Calculated properties

[DFT-r2SCAN] Gd(HF)(BF4)2F in P2_1/m, no. 11: shear modulus = 23.1 GPa, Young's modulus of elasticity = 59.9 GPa, Poisson's ratio = 0.30, D_calc = 3.81 g cm⁻³, modulus of hydrostatic compression = 48.3 GPa, universal anisotropy index A^U = 1.1
[r2SCAN+rVV10] La6GeSb5 in C2/m, no. 12: shear modulus = 27.0 GPa, Young's modulus of elasticity = 70.0 GPa, Poisson's ratio = 0.30, D_calc = 6.16 g cm⁻³, modulus of hydrostatic compression = 57.2 GPa, universal anisotropy index A^U = 2.3
[r2SCAN+rVV10] Li2B2O4(OH)4 in P2_1/c, no. 14: shear modulus = 25.1 GPa, Young's modulus of elasticity = 63.0 GPa, Poisson's ratio = 0.26, D_calc = 2.09 g cm⁻³, modulus of hydrostatic compression = 40.3 GPa, universal anisotropy index A^U = 3.3 [expt.: density 1.97 g/cm³ (measured density)]
[DFT-r2SCAN] Ca2Ni2Ge in Fdd2, no. 43: shear modulus = 29.7 GPa, Young's modulus of elasticity = 77.8 GPa, Poisson's ratio = 0.31, D_calc = 4.71 g cm⁻³, modulus of hydrostatic compression = 67.3 GPa, universal anisotropy index A^U = 0.34
[r2SCAN+rVV10] Ba5SnS6 in C2/m, no. 12: shear modulus = 25.7 GPa, Young's modulus of elasticity = 65.4 GPa, Poisson's ratio = 0.27, D_calc = 4.41 g cm⁻³, modulus of hydrostatic compression = 48.3 GPa, universal anisotropy index A^U = 1.3
[DFT-r2SCAN] SrCu2GeSe4 in Ama2, no. 40: shear modulus = 25.1 GPa, Young's modulus of elasticity = 63.9 GPa, Poisson's ratio = 0.27, D_calc = 5.24 g cm⁻³, modulus of hydrostatic compression = 45.8 GPa, universal anisotropy index A^U = 0.25 [expt.: density 5.279 g/cm³ (orthorhombic, single crystal, from X-ray cell)]
[r2SCAN+rVV10] CsTmS2 in R-3m, no. 166: shear modulus = 30.9 GPa, Young's modulus of elasticity = 76.9 GPa, Poisson's ratio = 0.24, D_calc = 5.49 g cm⁻³, modulus of hydrostatic compression = 50.1 GPa, universal anisotropy index A^U = 0.62
[DFT-r2SCAN] layered LiRhO2 in R-3m, no. 166: shear modulus = 57.3 GPa, Young's modulus of elasticity = 151 GPa, Poisson's ratio = 0.31, D_calc = 6.27 g cm⁻³, modulus of hydrostatic compression = 129 GPa, universal anisotropy index A^U = 0.84
[DFT-r2SCAN] Ti5Co4Zn in P4/mmm, no. 123: shear modulus = 78.6 GPa, Young's modulus of elasticity = 201 GPa, Poisson's ratio = 0.28, D_calc = 6.53 g cm⁻³, modulus of hydrostatic compression = 150 GPa, universal anisotropy index A^U = 0.25
[DFT-r2SCAN] SrInAsO in P6_3mc, no. 186: shear modulus = 31.2 GPa, Young's modulus of elasticity = 79.2 GPa, Poisson's ratio = 0.27, D_calc = 5.25 g cm⁻³, modulus of hydrostatic compression = 56.1 GPa, universal anisotropy index A^U = 0.14
[r2SCAN+rVV10] ScNbS4 in C2/m: shear modulus = 26.9 GPa, Young's modulus of elasticity = 65.5 GPa, Poisson's ratio = 0.22, D_calc = 3.49 g cm⁻³, modulus of hydrostatic compression = 31.3 GPa, universal anisotropy index A^U = 4.0
[DFT-r2SCAN] SnSb4O12 in I4/mmm: shear modulus = 85.5 GPa, Young's modulus of elasticity = 218 GPa, Poisson's ratio = 0.28, D_calc = 6.11 g cm⁻³, modulus of hydrostatic compression = 163 GPa, universal anisotropy index A^U = 1.5